Computed values

* orthorhombic Co6 Ni1 Ru1 in Pmm2: MACE-MPA-0 (machine-learned potential) minimum optical phonon frequency ω_min at the Γ point (imaginary modes negative) 106.2 cm-1
* CrFe5In2 in I4/mmm: r2SCAN (remark: doubtful) minimum optical phonon frequency ω_min at the Γ point (imaginary modes negative) 53.47 cm-1
* NbNi2Al3 in P4/mmm: PBEsol minimum optical phonon frequency ω_min at the Γ point (imaginary modes negative) 128.2 cm-1
* tetragonal Ir8 Nb1 in I4/mmm: SevenNet-0 (machine-learned potential) minimum optical phonon frequency ω_min at the Γ point (imaginary modes negative) 47.53 cm-1
* orthorhombic As4 In7 N2 P1 in Imm2: PET-OMAD-S+D3(BJ) (machine-learned potential) minimum optical phonon frequency ω_min at the Γ point (imaginary modes negative) 31.26 cm-1
* tetragonal Ba1 La1 Mg2 Ni1 in P4/mmm: SevenNet-l3i5 (machine-learned potential) minimum optical phonon frequency ω_min at the Γ point (imaginary modes negative) -53.63 cm-1
* tetragonal Au1 Hf5 Pt4 in P4/mmm: PBEsol minimum optical phonon frequency ω_min at the Γ point (imaginary modes negative) 29.96 cm-1
* trigonal Ba1 I1 La1 O6 in P312: SevenNet-0 (machine-learned potential) minimum optical phonon frequency ω_min at the Γ point (imaginary modes negative) 16.39 cm-1
* orthorhombic Al1 As8 Ga1 In6 in Amm2: MACE-MPA-0 (machine-learned potential) minimum optical phonon frequency ω_min at the Γ point (imaginary modes negative) 43.38 cm-1
* Hf6PdSn in P3: PET-OMAD-S (machine-learned potential) minimum optical phonon frequency ω_min at the Γ point (imaginary modes negative) 44.93 cm-1
* monoclinic Al3 Ga3 P2 Sb4 in Cm: PET-OMAD-S (machine-learned potential) minimum optical phonon frequency ω_min at the Γ point (imaginary modes negative) 50.70 cm-1
* tetragonal Ag1 Al1 Ba2 O4 in P4/mmm: SevenNet-0 (machine-learned potential) minimum optical phonon frequency ω_min at the Γ point (imaginary modes negative) 77.65 cm-1
* orthorhombic Ag1 Au4 In1 Sn2 in Pmm2: PET-MAD-S 1.6 (machine-learned potential) (remark: doubtful: it relaxed to a cell whose proportions differ from the given one's by over 8%) minimum optical phonon frequency ω_min at the Γ point (imaginary modes negative) -32.96 cm-1
* cubic Li3GaN2 (lithium gallium nitride) in Ia-3, -3% biaxial strain in the (110) plane, other dimensions held: PBEsol minimum optical phonon frequency ω_min at the Γ point (imaginary modes negative) 157.6 cm-1, mean electronic dielectric constant ε_∞ 5.026, directionally averaged long-wavelength refractive index 2.242
* FePd2Rh in I-4m2: SevenNet-l3i5 (machine-learned potential) minimum optical phonon frequency ω_min at the Γ point (imaginary modes negative) -44.16 cm-1
* tetragonal O6 Pb2 Sn1 Ti1 in P4/mmm: MACE-MPA-0 (machine-learned potential) minimum optical phonon frequency ω_min at the Γ point (imaginary modes negative) -166.2 cm-1
* Mg2Zn5S5Se2 in R3m: PET-OMat-S (machine-learned potential) minimum optical phonon frequency ω_min at the Γ point (imaginary modes negative) 27.49 cm-1
* V7Ru in Im-3m: PBEsol minimum optical phonon frequency ω_min at the Γ point (imaginary modes negative) 199.5 cm-1
* cubic Cr6 In1 P1 in Pm-3: HSE06 minimum optical phonon frequency ω_min at the Γ point (imaginary modes negative) 154.3 cm-1
* orthorhombic Co6 Fe1 Ni1 in Cmmm: PET-OMat-S (machine-learned potential) minimum optical phonon frequency ω_min at the Γ point (imaginary modes negative) 123.2 cm-1
* trigonal As1 In2 P1 in P3m1: r2SCAN minimum optical phonon frequency ω_min at the Γ point (imaginary modes negative) 38.51 cm-1
* Hf4Zn2Cd5 in P2/m: SevenNet-l3i5 (machine-learned potential) minimum optical phonon frequency ω_min at the Γ point (imaginary modes negative) 39.75 cm-1
* orthorhombic Nb3 Pd1 Ta2 in Cmmm: MACE-MPA-0 (machine-learned potential) minimum optical phonon frequency ω_min at the Γ point (imaginary modes negative) 79.04 cm-1
* Ga4Al4TeSe7 in P3m1: PET-MAD-S 1.6+D3(BJ) (machine-learned potential) minimum optical phonon frequency ω_min at the Γ point (imaginary modes negative) 12.71 cm-1